Simulation summary

B₂AsN (P4̄m2) was studied in MACE-MPA-0 (machine-learned potential) (remark: doubtful: it relaxed to a cell whose proportions differ from the given one's by over 8%), where its V/N equals 9.4 A^3/atom. Within BEEF-vdW, Y₂Zn₁₇ (R3̄m) (biaxial ε∥ = +1.2%, (0001) plane) is found to have a reflectance (589 nm) of 72.08 %, a real part of the complex refractive index at 589 nm of 3.314, an extinction coefficient k at 589 nm of 5.373, a real part of the complex refractive index at 193 nm of 0.298 and an extinction coefficient k at 193 nm of 1.962. CoRu8 (I4/mmm) (on the lattice of CoNi8) was studied in HISS, where its calculated E_gap equals 0.00 eV. Within PBEsol, CdBe2HgS4 (I-42m) is found to have a V/N of 19.0 A^3/atom. TiRu₂Al₅ (Pmmm) was studied in HSE06, where its formation energy per atom equals -0.53 eV per atom. CdHg4Se5 (I-4) was studied in vdW-DF2 (remark: without LO-TO splitting), where its ω_max(Γ) equals 156 1/cm. Sn2Ge3O8 (C2/m) (on the lattice of Zn2Ge3O8) was studied in r2SCAN, where its mean distance to the closest neighbouring atom equals 1.867 angstrom and its average Sn-site bond length (5 nearest neighbors) equals 2.259 angstrom. Within HSE12s+SOC, C₁₈H₄Cl₄As₄S₄ (P1̄) (-3% uniaxial deformation along [001]) is found to have a calculated minimum direct energy gap of 1.399 eV. Within MVS, Mn₂SiSe₄ (I4̄2m) is found to have a maximum local spin moment of 4.277 μB. Within PET-OMat-S (machine-learned potential), CoPtZnO₄ (Imma) (remark: without LO-TO splitting) is found to have an ω_max(Γ) of 589 1/cm. ScNiCr₂O₆ (R3) was studied in MS-PBEl (remark: not the ground state; doubtful: it includes the strain energy of another functional's geometry), where its formation energy per atom equals -2.11 eV per atom. Within r2SCAN, Be₃ZnS₃Te (Pm) is found to have a formation energy per atom of -0.84 eV per atom.